O-deficient site (V_O) with added S close to the a-Al$_2$O$_3$/a-InGaZnO$_4$ interface (in the amorphous InGaZnO$_4$, 2.4 Å away from interface 1) was studied in TASK (remark: one site in one model; one charge is only metastable; the glass itself may hold the carrier; includes a wider rearrangement of the stack; the same calculation in HSE06 missed its lab check), where its ε(+3/+2) − E$_{VBM}$, a-InGaZnO$_4$ equals -0.20 eV.
interstitial H near the interface of amorphous SiO2 on amorphous InGaZnO4 (1.9 Å into the amorphous InGaZnO4 from interface 2, bonded to 1 O at charge +1, bonded to 1 Zn at charge -1) was studied in HSE06 hybrid DFT (remark: one site in one model; one charge is only metastable; the glass itself may hold the carrier; this method missed its lab check), where its ε(+1/-1) − E$_{VBM}$, a-InGaZnO$_4$ equals 3.36 eV, its E$_C$ − E$_t$ (+1/-1, a-InGaZnO$_4$) equals -0.74 eV, its ε(+1/-1) − E$_{VBM}$, a-SiO$_2$ equals 4.53 eV and its E$_C$ − E$_t$ (+1/-1, a-SiO$_2$) equals 2.95 eV.